Simulation summary

compound & space group & system & method & remark & change in volume [%] \\
\hline
In$_6$P$_4$AsSb & P3m1 & at a pressure of 6 GPa & r2SCAN & - & -7.938 \\
CaAg2S2 & P-3m1 & at 10 GPa & HSE06 & - & -11.47 \\
TiNbPd8 & P4/m & at 6 GPa & r2SCAN & - & -2.824 \\
CTe$_2$ & P4$_2$/mnm & at a pressure of 0.5 GPa & HSE06+D3 & - & -10.20 \\
bcc SF6 & Im-3m & at 4 GPa & HSE06+D3 & doubtful: two programs disagree under rev-vdW-DF2 & -15.38 \\
Sr2TaNbN2O4 & P4cc & at 7.5 GPa & HSE06 & - & -4.834 \\
Ga$_2$AsBi & I$\bar{4}$2d & at a pressure of 3 GPa & r2SCAN & - & -4.737 \\